Calculated properties

Calculations on the elementary step HCOOH* → HCOO* + H* on CO-covered Ir(211) with 9.1 preadsorbed CO per nm² (1.09 nm² cell) with harmonic transition-state theory on optB88-vdW//rev-vdW-DF2 (remark: the same calculation in rev-vdW-DF2 missed its lab check on clean surfaces' barriers; any barrier to entering the layer is left out) yield a log10 of the reactive sticking coefficient at 300 °C, neglecting site blocking by the layer of -1.8.
Calculations on Zn2SnO4 (P4122), with 3.12% of O replaced by F (1.5 × 10^21 cm^-3) (periodic array of neutral dopants, site beside 3 Zn and 1 Sn, at the undoped r2SCAN lattice, site symmetry 1, no spin-orbit coupling) with TASK on r2SCAN geometries (remark: not checked against measurements) yield a calculated host E_g without dopants of 2.892 eV.
With r2SCAN ΔSCF on r2SCAN+rVV10 geometries, we obtain for a C atom (in C6H15NSi; bonded to H, N and 2 C; one of 2 alike) of reacted SiH3(NiPr2) (split into C6H16NSi (on N and Ta) and H (on Ta)) on bare cubic TaN(100), distorted (coverage 0.65 per nm²) (remark: not checked against measurements; the thin slab distorts; the surface is metastable, as it has a lower form; the slab is probably too thin, so it may be 0.4 eV off; other products may be lower) an initial-state part of the C 1s shift (relative to C bonded to H, N and 2 C in gaseous SiH3(NiPr2), after adding the adsorbate-free surface's work function) of 0.25 eV.
Calculations on a Zn atom (bonded to 4 O; 3.86 Å from the defect) at an O vacancy with one H 2.8 Å away (charge -1; as H on metal; the missing O was bonded to 3 Ga; the metals nearest to the vacant site are Ga at 1.5 Å, Ga at 1.6 Å, Ga at 2.5 Å, Zn at 3.3 Å and Zn at 3.7 Å) in amorphous gallium-zinc oxide (1:2 Ga:Zn) with LAK on r2SCAN geometries (remark: such values missed their lab check; a learned potential made the glass; metals trap two of the electrons, and in HSE06 such forms are almost never as stable as charge +1) yield a ⁶⁷Zn quadrupole coupling constant (C_Q) of 28.2 MHz.